{"formula": "Ca2Pd(PO4)2", "sg": "C2/m", "case": "electrons", "xc": "r2SCAN+SOC", "thermoelectric power (TEP) at 900 K with doping of 1e+18 per cubic centimetre [μV/K]": -785, "thermoelectric power (TEP) at 900 K with doping of 1e+19 per cubic centimetre [μV/K]": -587, "thermoelectric power (TEP) at 900 K with doping of 1e+20 per cubic centimetre [μV/K]": -388, "thermoelectric power (TEP) at 900 K with doping of 1e+21 per cubic centimetre [μV/K]": -182}
{"formula": "trigonal Sc₂TeO₆", "sg": "No. 150", "case": "free carriers (electrons)", "xc": "r2SCAN+SOC", "thermoelectric power (TEP) at 900 K with doping of 1e+18 per cubic centimetre [μV/K]": -642, "thermoelectric power (TEP) at 900 K with doping of 1e+19 per cubic centimetre [μV/K]": -444, "thermoelectric power (TEP) at 900 K with doping of 1e+20 per cubic centimetre [μV/K]": -252, "thermoelectric power (TEP) at 900 K with doping of 1e+21 per cubic centimetre [μV/K]": -98}